The etch step F2(g) → F (on a further Si and a further Si) + F (on the site's neighbour Si), with the surface's Si-Si parted (the first reaction of F2 near the Si-Si dimer bond of (*O)2(*SiF)SiF; O inserted in two of its back bonds) on Si(100)-(2×1), with one F on each dimer atom (1.18 nm² cell) was studied in RPBE//r²SCAN+rVV10 (remark: not checked against measurements), where its pre-reaction adsorption energy (negative = favorable) equals 0.15 eV and its reaction energy from separated reactants to product equals -5.60 eV.